Ag$_2$HfI$_2$Cl$_4$ (P$\bar{1}$, #2) / G₀W₀@r2SCAN (with r2SCAN's spin-orbit coupling added) / computed direct QP gap (G₀W₀+SOC) 4.13 eV / lowest direct bandgap relative to the fundamental bandgap (one-shot GW with spin-orbit interaction) 0.24 eV
LiBiSe$_2$ (lithium bismuth selenide) (R$\bar{3}$m, #166) / G₀W₀@r2SCAN (with r2SCAN's spin-orbit coupling added) / computed direct QP gap (G₀W₀+SOC) 0.96 eV / lowest direct bandgap relative to the fundamental bandgap (one-shot GW with spin-orbit interaction) 0.00 eV
Cs$_2$Te$_2$ (cesium telluride) (Cmce, #64) / G₀W₀@r2SCAN (with r2SCAN's spin-orbit coupling added) / computed direct QP gap (G₀W₀+SOC) 2.88 eV / lowest direct bandgap relative to the fundamental bandgap (one-shot GW with spin-orbit interaction) 0.03 eV
Y$_3$BiO$_6$ (yttrium bismuth oxide) (R$\bar{3}$, #148) / G₀W₀@r2SCAN (with r2SCAN's spin-orbit coupling added) / computed direct QP gap (G₀W₀+SOC) 3.98 eV / lowest direct bandgap relative to the fundamental bandgap (one-shot GW with spin-orbit interaction) 0.00 eV
Ga$_3$BSe$_6$ (P31m, #157) / G₀W₀@r2SCAN (with r2SCAN's spin-orbit coupling added) / computed direct QP gap (G₀W₀+SOC) 1.79 eV / lowest direct bandgap relative to the fundamental bandgap (one-shot GW with spin-orbit interaction) 0.09 eV
MgTiSi2Te6 (R3) / G₀W₀@r2SCAN (with r2SCAN's spin-orbit coupling added) / computed direct QP gap (G₀W₀+SOC) 1.34 eV / lowest direct bandgap relative to the fundamental bandgap (one-shot GW with spin-orbit interaction) 0.22 eV
Ac$_3$SbTe$_3$ (P2$_1$3, #198) / G₀W₀@r2SCAN (with r2SCAN's spin-orbit coupling added) / computed direct QP gap (G₀W₀+SOC) 1.46 eV / lowest direct bandgap relative to the fundamental bandgap (one-shot GW with spin-orbit interaction) 0.00 eV
SnO(SeO$_4$) (C2/c, #15) / G₀W₀@r2SCAN (with r2SCAN's spin-orbit coupling added) / computed direct QP gap (G₀W₀+SOC) 4.66 eV / lowest direct bandgap relative to the fundamental bandgap (one-shot GW with spin-orbit interaction) 0.00 eV